Relaxed structures from a DFT study of these cases:
- tricarbonyl(trimethylenemethane)ruthenium adsorbed on a full inhibitor layer of butylphosphonic acid (bound by BuPO3H2 → PC4H10O3* + ½ H2; 4.8 per nm²) on bare Pt(111)
- the reaction [C4H10O3P]* + Ru(tmm)(CO)3 → [C4H10O3P]Ru(tmm)(CO)2* + CO (Ru(tmm)(CO)3 = tricarbonyl(trimethylenemethane)ruthenium) at a full inhibitor layer of butylphosphonic acid (bound by BuPO3H2 → PC4H10O3* + ½ H2; 4.8 per nm²) on bare Pt(111)
- the reaction Ru(tmm)(CO)3 → Ru(tmm)(CO)2* + CO* (Ru(tmm)(CO)3 = tricarbonyl(trimethylenemethane)ruthenium) at a full inhibitor layer of butylphosphonic acid (bound by BuPO3H2 → PC4H10O3* + ½ H2; 4.8 per nm²) on bare Pt(111)
- the reaction Ru(tmm)(CO)3 → C7H5O3Ru* + H* (by C-H scission; Ru(tmm)(CO)3 = tricarbonyl(trimethylenemethane)ruthenium) at a full inhibitor layer of butylphosphonic acid (bound by BuPO3H2 → PC4H10O3* + ½ H2; 4.8 per nm²) on bare Pt(111)
- tricarbonyl(trimethylenemethane)ruthenium adsorbed on a full inhibitor layer of butylphosphonic acid (bound by BuPO3H2 → PC4H10O3* + ½ H2; 4.8 per nm²), less one molecule per cell, on bare Pt(111)
- the reaction Ru(tmm)(CO)3 → C7H5O3Ru* + H* (by C-H scission; Ru(tmm)(CO)3 = tricarbonyl(trimethylenemethane)ruthenium) at a full inhibitor layer of butylphosphonic acid (bound by BuPO3H2 → PC4H10O3* + ½ H2; 4.8 per nm²), less one molecule per cell, on bare Pt(111)
- the reaction Ru(tmm)(CO)3 → Ru(tmm)(CO)2* + CO* (Ru(tmm)(CO)3 = tricarbonyl(trimethylenemethane)ruthenium) at a full inhibitor layer of butylphosphonic acid (bound by BuPO3H2 → PC4H10O3* + ½ H2; 4.8 per nm²), less one molecule per cell, on bare Pt(111)
- the reaction [C4H10O3P]* + Ru(tmm)(CO)3 → [C4H10O3P]Ru(tmm)(CO)2* + CO (Ru(tmm)(CO)3 = tricarbonyl(trimethylenemethane)ruthenium) at a full inhibitor layer of butylphosphonic acid (bound by BuPO3H2 → PC4H10O3* + ½ H2; 4.8 per nm²), less one molecule per cell, on bare Pt(111)

They can include metastable forms and reference structures, such as a clean host or a free molecule. Learned potentials proposed many of the starting structures, and made any amorphous part.

A slab (C38H86O26P8Pt100Ru), relaxed in r2SCAN+rVV10 with the first 50 atoms held:
259
Lattice="13.878 0 0 -6.939 12.0187 0 0 0 35" pbc="T T F"
Pt 0 1.602 6
Pt 2.776 1.602 6
Pt 5.551 1.602 6
Pt 8.327 1.602 6
Pt 11.102 1.602 6
Pt -1.388 4.006 6
Pt 1.388 4.006 6
Pt 4.163 4.006 6
Pt 6.939 4.006 6
Pt 9.715 4.006 6
Pt -2.776 6.41 6
Pt 0 6.41 6
Pt 2.776 6.41 6
Pt 5.551 6.41 6
Pt 8.327 6.41 6
Pt -4.163 8.814 6
Pt -1.388 8.814 6
Pt 1.388 8.814 6
Pt 4.163 8.814 6
Pt 6.939 8.814 6
Pt -5.551 11.217 6
Pt -2.776 11.217 6
Pt 0 11.217 6
Pt 2.776 11.217 6
Pt 5.551 11.217 6
Pt 1.388 0.801 8.266
Pt 4.163 0.801 8.266
Pt 6.939 0.801 8.266
Pt 9.715 0.801 8.266
Pt 12.49 0.801 8.266
Pt 0 3.205 8.266
Pt 2.776 3.205 8.266
Pt 5.551 3.205 8.266
Pt 8.327 3.205 8.266
Pt 11.102 3.205 8.266
Pt -1.388 5.609 8.266
Pt 1.388 5.609 8.266
Pt 4.163 5.609 8.266
Pt 6.939 5.609 8.266
Pt 9.715 5.609 8.266
Pt -2.776 8.012 8.266
Pt 0 8.012 8.266
Pt 2.776 8.012 8.266
Pt 5.551 8.012 8.266
Pt 8.327 8.012 8.266
Pt -4.163 10.416 8.266
Pt -1.388 10.416 8.266
Pt 1.388 10.416 8.266
Pt 4.163 10.416 8.266
Pt 6.939 10.416 8.266
Pt 0.018 0.032 10.511
Pt 2.792 0.004 10.532
Pt 8.324 0.016 10.518
Pt 11.108 -0.001 10.479
Pt -1.362 2.411 10.538
Pt 4.164 2.399 10.52
Pt 6.963 2.388 10.533
Pt 9.712 2.407 10.514
Pt -2.755 4.822 10.531
Pt 0.033 4.799 10.546
Pt 5.534 4.784 10.514
Pt 8.331 4.817 10.49
Pt -4.137 7.205 10.537
Pt -1.396 7.199 10.526
Pt 1.384 7.214 10.525
Pt 4.158 7.191 10.484
Pt 6.95 7.224 10.522
Pt -2.777 9.628 10.525
Pt 0.015 9.599 10.532
Pt 2.762 9.604 10.51
Pt 5.573 9.604 10.513
Pt 8.322 9.611 10.518
Pt -1.398 11.997 10.516
Pt 1.373 2.425 10.601
Pt 2.776 4.762 10.583
Pt 11.109 1.61 12.741
Pt 4.16 8.794 12.732
Pt -5.553 11.211 12.75
Pt 2.793 11.207 12.745
Pt 5.535 11.21 12.735
Pt 2.758 1.619 12.776
Pt 5.57 1.58 12.75
Pt -1.407 4.015 12.796
Pt 6.974 4.01 12.757
Pt 9.727 4.008 12.768
Pt -0.015 6.42 12.774
Pt 2.793 6.396 12.752
Pt 5.557 6.399 12.753
Pt 8.314 6.403 12.775
Pt -4.17 8.819 12.771
Pt -1.392 8.813 12.769
Pt 0.017 11.214 12.76
Pt -0.016 1.57 12.995
Pt 8.341 1.593 12.97
Pt 4.21 3.972 12.962
Pt -2.802 6.426 12.999
Pt 1.392 8.808 12.964
Pt 6.926 8.813 12.953
Pt -2.774 11.215 12.97
Pt 1.343 4.059 13.076
C -0.047 1.224 15.03
C 8.684 1.545 15.002
C 4.508 3.705 14.991
C 1.601 8.88 15.017
C 6.907 8.893 15.011
C -2.625 11.245 15.027
H 9.721 1.884 15.107
H 5.309 2.976 15.116
C 1.434 4.431 15.115
C -2.779 6.494 15.062
H 0.017 0.141 15.179
H 2.372 4.977 15.223
H 2.562 9.379 15.182
H 5.345 10.388 15.202
H 0.247 10.547 15.219
H -1.678 11.757 15.227
H 8.647 0.492 15.303
H 2.981 0.892 15.334
H 3.587 3.239 15.343
H 0.14 6.148 15.296
H -1.87 7.051 15.309
H 7.106 7.87 15.347
H -4.208 8.097 15.297
H 7.768 9.517 15.278
H -2.52 10.2 15.338
H 0.897 1.654 15.371
H -1.499 2.786 15.424
H 7.551 3.353 15.395
H -2.647 5.455 15.384
H 4.225 5.821 15.409
H 1.693 7.843 15.36
H 4.81 8.737 15.488
H 1.556 3.443 15.569
H 5.868 5.256 15.623
H 9.009 6.494 15.595
H 11.782 1.16 15.705
C -3.978 7.119 15.743
C 5.646 9.43 15.655
H -4.679 11.348 15.686
C 12.666 1.801 15.812
C 4.817 4.969 15.771
C 0.356 5.212 15.835
H -0.42 9.025 15.78
C 0.503 9.62 15.753
C -3.75 11.925 15.773
C 7.785 2.395 15.877
H -0.586 4.657 15.872
H 6.83 1.885 16.055
H 9.365 3.307 17.003
H 1.853 10.623 17.075
C 3.576 0.084 17.243
C 8.507 2.655 17.201
H 1.725 6.18 17.195
C -3.701 7.306 17.239
C 5.872 9.638 17.15
C 0.968 9.986 17.163
H 4.442 0.756 17.294
C -0.803 1.936 17.28
H 0.103 2.548 17.325
C 4.512 4.753 17.252
C 0.825 5.555 17.26
H 6.678 10.369 17.291
H 3.461 4.474 17.358
H -2.878 8.023 17.359
H -0.427 11.621 17.402
H -0.567 7.196 17.534
H 8.504 8.66 17.527
H 4.227 11.03 17.459
H 1.998 1.524 17.638
H 8.908 1.708 17.575
H 5.078 3.903 17.638
H 6.219 8.701 17.597
H -0.536 0.956 17.69
H 11.701 3.545 17.725
H -3.363 6.359 17.672
H 4.168 6.835 17.686
H 1.279 9.087 17.703
H -3.048 11.14 17.657
H 1.114 4.642 17.79
H 7.206 4.23 17.936
H 3.834 9.357 17.863
C 4.629 10.109 17.9
H 5.823 6.33 17.992
C 8.956 7.794 18.021
C -0.096 10.74 17.963
C 2.448 0.643 18.107
C 4.778 6.011 18.075
C -0.246 6.291 18.064
H 8.199 7.005 18.076
H 11.119 1.97 18.249
C 12.015 2.589 18.161
H -1.139 5.67 18.187
H -0.982 10.122 18.151
C 7.618 3.273 18.275
H -5.289 11.927 18.259
H 6.774 2.617 18.516
O 1.85 12.012 19.365
P 0.509 11.339 19.545
O 3.972 2.351 19.58
P 5.033 10.454 19.617
P 3.043 1.185 19.713
O 9.429 4.765 19.684
P 0.237 6.848 19.709
O 1.387 7.835 19.653
P -4.488 8.304 19.697
O -3.761 9.596 19.684
O 6.056 11.528 19.707
P -1.262 2.935 19.831
O 0.211 3.291 19.794
P 8.481 3.598 19.818
H 3.624 3.721 19.832
P 4.392 5.84 19.835
H 9.022 1.438 19.945
O 3.342 4.721 19.988
H 2.743 7.398 20.043
H 3.009 11.227 20.029
O 6.473 0.396 20.106
O 9.334 2.358 20.199
H 10.887 4.289 20.15
H 9.877 6.236 20.2
O 5.637 9.106 20.201
H -3.451 11.051 20.171
H 5.525 0.162 20.269
H 0.472 4.702 20.287
O -3.58 7.144 20.276
O 3.726 7.183 20.289
H -1.868 7.284 20.347
O -0.962 7.662 20.284
H 0.906 9.293 20.251
O -3.104 11.989 20.339
H 12.636 0.827 20.413
H 1.213 2.166 20.373
O -2.021 4.178 20.381
H 4.949 8.425 20.406
H 7.299 8.688 20.413
O 3.724 10.633 20.428
O 0.605 5.659 20.612
O 5.663 5.676 20.629
O 8.129 8.201 20.611
O 0.546 10.173 20.565
O 1.827 1.421 20.65
O 12.32 1.731 20.754
H 6.735 4.472 20.807
O 7.41 3.748 20.93
H 3.029 4.996 22.535
H 4.885 3.321 22.556
Ru 5.694 6.033 22.886
C 7.585 6.051 22.962
O 8.726 6.043 23.092
C 5.519 7.898 23.096
C 3.537 5.509 23.344
C 5.317 3.859 23.394
O 5.388 9.007 23.372
H 2.987 6.311 23.821
H 6.149 3.383 23.897
C 4.529 4.817 24.092
C 5.304 5.663 24.968
H 6.138 5.225 25.503
H 4.8 6.474 25.478

A slab (C35H76O24P7Pt100Ru), relaxed in r2SCAN+rVV10 with the first 50 atoms held:
243
Lattice="13.878 0 0 -6.939 12.0187 0 0 0 32.5" pbc="T T F"
Pt 0 1.602 6
Pt 2.776 1.602 6
Pt 5.551 1.602 6
Pt 8.327 1.602 6
Pt 11.102 1.602 6
Pt -1.388 4.006 6
Pt 1.388 4.006 6
Pt 4.163 4.006 6
Pt 6.939 4.006 6
Pt 9.715 4.006 6
Pt -2.776 6.41 6
Pt 0 6.41 6
Pt 2.776 6.41 6
Pt 5.551 6.41 6
Pt 8.327 6.41 6
Pt -4.163 8.814 6
Pt -1.388 8.814 6
Pt 1.388 8.814 6
Pt 4.163 8.814 6
Pt 6.939 8.814 6
Pt -5.551 11.217 6
Pt -2.776 11.217 6
Pt 0 11.217 6
Pt 2.776 11.217 6
Pt 5.551 11.217 6
Pt 1.388 0.801 8.266
Pt 4.163 0.801 8.266
Pt 6.939 0.801 8.266
Pt 9.715 0.801 8.266
Pt 12.49 0.801 8.266
Pt 0 3.205 8.266
Pt 2.776 3.205 8.266
Pt 5.551 3.205 8.266
Pt 8.327 3.205 8.266
Pt 11.102 3.205 8.266
Pt -1.388 5.609 8.266
Pt 1.388 5.609 8.266
Pt 4.163 5.609 8.266
Pt 6.939 5.609 8.266
Pt 9.715 5.609 8.266
Pt -2.776 8.012 8.266
Pt 0 8.012 8.266
Pt 2.776 8.012 8.266
Pt 5.551 8.012 8.266
Pt 8.327 8.012 8.266
Pt -4.163 10.416 8.266
Pt -1.388 10.416 8.266
Pt 1.388 10.416 8.266
Pt 4.163 10.416 8.266
Pt 6.939 10.416 8.266
Pt 0.007 0.021 10.533
Pt 8.32 0.02 10.532
Pt -1.376 2.398 10.523
Pt 1.378 2.389 10.53
Pt 4.167 2.411 10.527
Pt 6.956 2.39 10.542
Pt 9.704 2.401 10.522
Pt -2.775 4.825 10.518
Pt 0.008 4.813 10.488
Pt 2.793 4.795 10.525
Pt 5.544 4.792 10.524
Pt 8.321 4.814 10.494
Pt -4.141 7.211 10.541
Pt -1.402 7.217 10.525
Pt 1.39 7.228 10.518
Pt 4.169 7.211 10.494
Pt 6.952 7.229 10.524
Pt -2.771 9.638 10.531
Pt 0.016 9.613 10.534
Pt 2.759 9.614 10.525
Pt 5.571 9.614 10.526
Pt 8.323 9.617 10.523
Pt -4.145 12.012 10.538
Pt -1.4 12.012 10.531
Pt 4.163 12.012 10.49
Pt -1.399 4.022 12.747
Pt 2.766 1.618 12.776
Pt 5.552 1.61 12.778
Pt 11.09 1.607 12.753
Pt 1.381 4.017 12.764
Pt 6.946 4.019 12.773
Pt 9.721 4.011 12.766
Pt 0.014 6.409 12.759
Pt 2.78 6.416 12.761
Pt 5.554 6.414 12.764
Pt 8.323 6.403 12.775
Pt -4.162 8.823 12.773
Pt -1.39 8.822 12.771
Pt 4.157 8.812 12.754
Pt -5.57 11.229 12.778
Pt 0.002 11.226 12.775
Pt 2.782 11.215 12.774
Pt 5.534 11.229 12.77
Pt 6.938 8.819 12.946
Pt -0.013 1.612 12.988
Pt 8.326 1.604 12.99
Pt 4.155 4.01 12.963
Pt -2.768 6.418 12.974
Pt 1.38 8.81 12.978
Pt -2.794 11.234 12.993
C 8.534 1.648 15.046
H -0.857 3.766 15.035
C 4.222 4.028 15.023
C -2.593 6.42 15.037
C 1.441 8.726 15.045
C 6.984 8.828 15.005
C -0.091 1.763 15.055
C -2.732 11.291 15.055
H 9.554 2.011 15.213
H 7.395 3.472 15.244
H 5.229 4.393 15.25
H -1.589 6.807 15.247
H -3.788 8.207 15.214
H 2.889 0.969 15.313
H 11.785 2.534 15.296
H 4.16 2.98 15.338
H -2.633 5.371 15.345
H 3.137 5.881 15.298
H 1.295 7.675 15.315
H 7.253 7.808 15.295
H 2.464 9.018 15.306
H 7.811 9.493 15.276
H 5.383 10.248 15.331
H 0.485 10.634 15.29
H -1.777 11.777 15.286
H 8.489 0.607 15.381
H -0.336 0.758 15.414
H 0.931 2.011 15.356
H 4.89 8.56 15.425
H -2.667 10.246 15.377
H -0.586 9.269 15.54
C -1.064 2.811 15.556
H 2.186 4.44 15.644
H -4.809 11.441 15.649
C 3.189 4.874 15.741
H 9.252 6.728 15.652
C -3.658 7.239 15.726
C 5.702 9.256 15.681
C 0.434 9.626 15.726
H 6.552 2.041 15.817
C 7.539 2.521 15.78
C -3.87 12 15.762
C -0.977 3.095 17.06
H 8.965 3.43 17.105
C 3.423 0.158 17.243
C 8.041 2.845 17.191
C 3.605 4.992 17.209
H 4.599 5.449 17.243
C -3.331 7.515 17.197
C 5.891 9.289 17.197
C 0.692 9.739 17.234
H 4.269 0.854 17.313
H 0.068 3.254 17.348
H -1.494 4.039 17.262
H -2.377 8.052 17.27
H -4.604 9.275 17.268
H 0.067 11.812 17.314
H 6.607 4.458 17.421
H 1.754 9.941 17.4
H 6.299 8.33 17.534
H 6.632 10.055 17.457
H 3.706 3.991 17.643
H 2.545 6.837 17.648
H 4.082 10.445 17.553
H -3.163 11.222 17.643
H 1.739 1.483 17.665
H 11.248 1.809 17.651
H 8.305 1.923 17.721
H -3.21 6.575 17.743
H 0.465 8.791 17.734
H 8.487 7.782 17.776
C -4.451 8.342 17.823
H 3.899 8.708 17.813
H -1.198 10.673 17.769
C -0.126 10.874 17.849
H 12.833 1.055 17.855
C 12.289 2.002 17.937
C 4.586 9.552 17.94
C 7.007 3.623 18.007
C 2.276 0.647 18.128
C 2.665 5.832 18.071
H 1.664 5.397 18.151
H 6.159 2.989 18.29
H -5.392 11.871 18.321
O 8.605 5.484 19.185
O 3.656 2.538 19.501
P 7.704 4.344 19.5
O -0.62 6.648 19.544
P -4.2 8.789 19.54
P 0.265 11.165 19.579
P 2.89 1.269 19.708
P 12.332 2.497 19.671
P 3.313 6.012 19.743
O 4.783 6.385 19.678
O -2.989 9.655 19.731
P 4.867 9.838 19.695
O 11.412 3.773 19.795
O 1.732 11.221 19.81
O 5.521 11.145 19.927
O 6.591 0.556 19.961
O -0.144 2.832 20.044
H 9.271 6.658 19.958
H 5.428 7.746 20.048
O -5.436 9.669 19.965
H 5.618 0.541 20.136
H 10.493 3.575 20.053
H 3.292 3.813 20.129
H -3.213 11.233 20.145
O 8.562 3.195 20.191
H 5.864 5.295 20.215
O 5.804 8.676 20.202
H 7.592 9.223 20.154
H -1.365 9.804 20.192
H 2.735 10.285 20.204
O 3.915 0.192 20.261
H 11.918 0.477 20.369
H 8.079 2.393 20.445
O -4.161 7.477 20.364
O 3.495 9.595 20.421
O -0.426 10.042 20.416
O 11.593 1.425 20.521
H 0.941 1.943 20.482
O 6.548 4.622 20.504
O 3.025 4.728 20.539
O 2.459 7.101 20.469
H 2.839 8.012 20.499
O 1.734 1.325 20.724
C -0.826 6.567 20.672
H 0.792 4.408 22.175
O 9.972 5.014 22.237
C -2.891 5.542 22.324
Ru -1.206 6.404 22.536
H 1.633 6.666 22.667
C -1.908 8.168 22.77
C 0.021 4.563 22.919
O -2.326 9.225 22.914
H -0.571 3.695 23.18
C 0.839 6.781 23.391
C 0.178 5.612 23.877
H 0.886 7.655 24.029
C -0.965 5.864 24.698
H -1.581 5.029 25.008
H -0.951 6.718 25.364

A slab (C28H70O21P7Pt100), relaxed in r2SCAN+rVV10 with the first 50 atoms held:
226
Lattice="13.878 0 0 -6.939 12.0187 0 0 0 27.5" pbc="T T F"
Pt 0 1.602 6
Pt 2.776 1.602 6
Pt 5.551 1.602 6
Pt 8.327 1.602 6
Pt 11.102 1.602 6
Pt -1.388 4.006 6
Pt 1.388 4.006 6
Pt 4.163 4.006 6
Pt 6.939 4.006 6
Pt 9.715 4.006 6
Pt -2.776 6.41 6
Pt 0 6.41 6
Pt 2.776 6.41 6
Pt 5.551 6.41 6
Pt 8.327 6.41 6
Pt -4.163 8.814 6
Pt -1.388 8.814 6
Pt 1.388 8.814 6
Pt 4.163 8.814 6
Pt 6.939 8.814 6
Pt -5.551 11.217 6
Pt -2.776 11.217 6
Pt 0 11.217 6
Pt 2.776 11.217 6
Pt 5.551 11.217 6
Pt 1.388 0.801 8.266
Pt 4.163 0.801 8.266
Pt 6.939 0.801 8.266
Pt 9.715 0.801 8.266
Pt 12.49 0.801 8.266
Pt 0 3.205 8.266
Pt 2.776 3.205 8.266
Pt 5.551 3.205 8.266
Pt 8.327 3.205 8.266
Pt 11.102 3.205 8.266
Pt -1.388 5.609 8.266
Pt 1.388 5.609 8.266
Pt 4.163 5.609 8.266
Pt 6.939 5.609 8.266
Pt 9.715 5.609 8.266
Pt -2.776 8.012 8.266
Pt 0 8.012 8.266
Pt 2.776 8.012 8.266
Pt 5.551 8.012 8.266
Pt 8.327 8.012 8.266
Pt -4.163 10.416 8.266
Pt -1.388 10.416 8.266
Pt 1.388 10.416 8.266
Pt 4.163 10.416 8.266
Pt 6.939 10.416 8.266
Pt 0.012 0.018 10.528
Pt 8.318 0.012 10.522
Pt -1.377 2.398 10.53
Pt 1.383 2.392 10.523
Pt 4.165 2.416 10.524
Pt 6.954 2.39 10.533
Pt 9.7 2.389 10.53
Pt -2.769 4.816 10.52
Pt 0.009 4.807 10.495
Pt 2.797 4.792 10.534
Pt 5.554 4.792 10.514
Pt 8.332 4.812 10.494
Pt -4.134 7.213 10.539
Pt -1.398 7.211 10.529
Pt 1.389 7.22 10.525
Pt 4.169 7.205 10.491
Pt 6.957 7.233 10.523
Pt -2.774 9.643 10.541
Pt 0.017 9.603 10.529
Pt 2.765 9.609 10.516
Pt 5.573 9.614 10.525
Pt 8.32 9.612 10.529
Pt -4.147 12.009 10.543
Pt -1.407 12.008 10.527
Pt 4.17 12.016 10.492
Pt 5.569 6.409 12.746
Pt 4.168 8.809 12.742
Pt 2.77 1.619 12.773
Pt 5.549 1.61 12.761
Pt 11.101 1.608 12.774
Pt -1.387 4.005 12.77
Pt 1.393 4.022 12.772
Pt 6.964 4.014 12.769
Pt 9.729 3.999 12.764
Pt 0.02 6.402 12.774
Pt 2.789 6.404 12.772
Pt 8.334 6.404 12.77
Pt -4.167 8.827 12.777
Pt -1.396 8.811 12.768
Pt -5.559 11.23 12.785
Pt -0.007 11.213 12.753
Pt 2.793 11.216 12.754
Pt 5.544 11.229 12.775
Pt -0.007 1.614 12.962
Pt 8.312 1.594 12.982
Pt 4.184 4.014 12.971
Pt -2.756 6.405 12.963
Pt 1.404 8.8 12.962
Pt 6.932 8.827 12.975
Pt -2.804 11.245 13.051
C 8.264 1.397 15.04
C 0.162 1.634 15.015
C 4.463 4.096 15.014
C -2.713 6.276 15.025
C 6.845 8.775 15.04
C 1.523 8.88 15.032
H 0.303 10.628 14.995
H 4.789 8.114 15.131
C -2.631 11.401 15.113
H 8.812 0.468 15.236
H 0.994 0.948 15.184
H 5.391 3.544 15.202
H 4.647 5.152 15.244
H 9.458 7.566 15.21
H 4.663 0.402 15.305
H 7.213 1.24 15.304
H 0.492 2.64 15.289
H 9.806 2.87 15.319
H 10.705 5.31 15.25
H -1.659 6.24 15.318
H 7.342 7.836 15.304
H 2.494 9.33 15.258
H -1.816 10.713 15.334
H 12.293 0.385 15.385
H 1.518 7.843 15.381
H 7.459 9.611 15.389
H -2.885 8.349 15.544
H -0.557 9.164 15.453
H 5.016 9.815 15.539
H 3.107 2.513 15.591
C 0.389 9.703 15.595
H -4.328 10.165 15.644
H 2.421 4.131 15.715
C -3.445 7.418 15.691
C 5.458 8.817 15.653
C 12.843 1.215 15.846
C 8.882 2.544 15.815
H 8.21 3.41 15.825
H 12.136 2.048 15.941
C 3.34 3.55 15.866
C -3.825 11.074 15.991
H -4.566 11.879 15.956
H 8.449 5.945 16.826
C 5.51 8.415 17.129
C 0.511 10.148 17.056
H 6.972 11.853 17.094
C 13.377 0.784 17.219
H 9.899 1.24 17.176
C 9.247 2.115 17.242
C -3.685 7.2 17.187
H 3.566 7.452 17.219
H 6.056 7.472 17.217
H 1.52 10.536 17.248
H -0.173 10.989 17.197
C 3.781 3.613 17.331
H 9.875 5.056 17.346
H 4.702 3.03 17.446
C -3.356 10.864 17.441
C 9.319 5.985 17.493
H -2.669 10.01 17.46
H 0.24 1.515 17.557
H 4.041 4.647 17.586
H -4.163 8.1 17.581
H 3.532 9.164 17.649
H 9.836 2.908 17.714
H -2.735 7.103 17.721
C 4.119 8.242 17.739
H 6.083 9.155 17.697
H 7.47 0.95 17.763
H -0.84 8.652 17.837
H -2.773 11.73 17.775
H -5.216 9.879 18.031
C 8.055 1.794 18.14
H 2.461 2.061 18.099
H 0.854 8.245 18.103
C 0.142 9.075 18.077
H 4.629 11.908 18.064
H 7.386 2.658 18.215
C 12.321 0.648 18.307
C 2.738 3.098 18.318
H 1.821 3.694 18.288
H 11.794 1.595 18.448
C -4.509 10.62 18.421
H -5.075 11.539 18.599
P 8.704 5.956 19.186
O 7.64 7.118 19.25
O 8.127 4.633 19.544
H 6.738 6.816 19.512
P 4.195 7.84 19.493
O 4.987 6.505 19.591
P 0.013 9.752 19.74
O -0.721 11.066 19.7
P 8.546 1.397 19.828
O 9.415 0.161 19.894
P 13.057 0.242 19.901
O 4.528 2.062 19.919
O -3.129 8.792 19.936
O 6.464 10.718 19.855
P 3.373 3.152 19.999
H 4.506 5.611 19.955
O 2.734 7.49 19.963
P -3.964 10.046 20.044
H 5.71 10.007 20.021
O 0.424 1.005 20.142
O 9.891 6.347 20.11
H -3.699 7.31 20.085
H 8.863 3.506 20.153
H 1.903 10.816 20.177
H 2.294 8.283 20.334
O 4.781 8.976 20.256
O 1.464 9.891 20.311
H 6.757 0.373 20.37
O 9.295 2.608 20.417
O 3.896 4.482 20.412
H -2.226 11.251 20.375
H 5.307 2.224 20.474
H -1.635 8.633 20.481
O 7.208 1.229 20.64
O -0.64 8.674 20.645
H 7.812 10.198 20.59
H 11.013 0.345 20.656
H 1.594 1.995 20.677
O -3.161 11.209 20.705
O -5.21 9.82 20.931
O 11.942 0.462 20.974
O 2.265 2.677 20.968
